Simulation summary

| crystal | space group | case | method | remark | ⟨σ_∥⟩ (tension positive) [GPa] |
|---|---|---|---|---|---|
| Ba2SrPbO | P4/mmm | +3.6% biaxial strain in the (001) plane | DFT-PBEsol | - | 2.255 |
| cubic PbAuYMg | F-43m | ε_biax = -1% in the (001) plane | AM05 | - | -0.712 |
| scheelite calcium wolframate | - | ε_biax = -2% in the (001) plane | DFT-PBE | - | -3.438 |
| tetragonal ordered BaZr0.5Ti0.5O3 | P4/mmm | ε_biax = -3% in the (001) plane | DFT-PBE | - | -11.16 |
| rhombohedral NaPO3 (sodium metaphosphate) | R-3c | under biaxial strain of +3% in the (0001) plane, other dimensions fixed | DFT-r2SCAN | - | 2.678 |
| hexagonal MoZrLi2O4 | P-6m2 | ε_biax = +1.5% in the (0001) plane | DFT-PBEsol | doubtful | 4.596 |
| orthorhombic ordered Hf0.5Ti0.5O2 | Pmn21 | ε_biax = -3.6% in the (010) plane | DFT-PBEsol | - | -5.283 |
| Hf2NiCu | Amm2 | +1% biaxial strain in the (001) plane | DFT-PBEsol | doubtful | 2.103 |